Calculated properties

r2SCAN meta-GGA predicts that AlCuNa₂As₂ (space group Ibam) has a ρ_calc of 4.07 g/cm^3, an energy relative to the most stable decomposition products of -19 meV atom⁻¹ and a cohesive energy of 3.12 eV per atom.
Experimentally, NaIO4 (I41/a) has a density of 4.174 g/cm³ (H0_4, tetragonal). rev-vdW-DF2 gives scheelite-type NaIO4 (space group I41/a) a ρ_calc of 4.20 g/cm^3 and an energy relative to the most stable decomposition products of 129 meV atom⁻¹.
r2SCAN meta-GGA predicts that VCoB2 (space group Pnma) has a square root of the Fermi-surface average of v_F² of 1.57 10⁵ m/s.
r²SCAN+rVV10 predicts that RhNiBa₂Br (space group P6̄m2) has a heat of formation of -0.9 eV per atom.